α-GeTe (space group R3m), Rh substitutional on Ge (Rh<sub>Ge</sub>)
functional: HSE06
remark: this charge state isn't settled
Rh–Te nearest-neighbour bond length for charge +1: 2.67 Å
off-center displacement of Rh (charge state +1): 0.30 Å
Rh–Ge nearest-neighbour bond length for charge -1: 2.39 Å
off-center displacement of Rh (charge state -1): 2.77 Å
Rh–Ge nearest-neighbour bond length for charge -2: 2.44 Å
off-center displacement of Rh (charge state -2): 2.73 Å